Simulation summary

Within r2SCAN, AlTa3O9 in Pmc21 is found to have a net magnetization of 0.0 μB/atom.
Within HSE06+D3, CuMg$_{2}$InS$_{4}$ in I$\bar{4}$2m is found to have a net magnetization of 0.0 μB/atom.
Pd$_{5}$Ag$_{2}$Sn in I4/mmm was studied in r2SCAN, where its net magnetization equals 0.0 μB/atom.
ordered AgAlSe$_{0.5}$S$_{1.5}$ in C2 was studied in r2SCAN, where its net magnetization equals 0.0 μB/atom.
Within r2SCAN+rVV10, BiInO2 in P63/mmc is found to have a net magnetization of 0.0 μB/atom.
Within HSE06, SrMg$_{2}$O$_{3}$ in Cmc2$_{1}$ is found to have a net magnetization of 0.0 μB/atom.
Li$_{11}$TiAs$_{5}$ in Cm was studied in r2SCAN, where its net magnetization equals 0.0 μB/atom.
Within r2SCAN+rVV10, gold(I,III) chloride (AuCl$_{2}$) in P$\bar{1}$ is found to have a net magnetization of 0.0 μB/atom.
Within HSE06, defect chalcopyrite zinc aluminum telluride is found to have a net magnetization of 0.0 μB/atom.
Pr$_{2}$O$_{2}$(CO$_{3}$) in Fmm2 was studied in r2SCAN (remark: 4f moments left out), where its net magnetization equals 0.0 μB/atom.
tetragonal MgAg2SiTe4 in #82 was studied in r2SCAN, where its net magnetization equals 0.0 μB/atom.
MnFe$_{2}$Co$_{3}$ in P4/mmm was studied in revTPSS, where its net magnetization equals 2.3 μB/atom.
Within r2SCAN, ordered Ta$_{0.5}$Nb$_{0.5}$O$_{2}$ in P2$_{1}$ is found to have a net magnetization of 0.0 μB/atom.
Within r2SCAN, CrB-type strontium monosilicide is found to have a net magnetization of 0.0 μB/atom.
Mg$_{8}$Ga in I4/mmm was studied in r2SCAN, where its net magnetization equals 0.0 μB/atom.
PaZr in P4/mmm was studied in r2SCAN, where its net magnetization equals 0.0 μB/atom.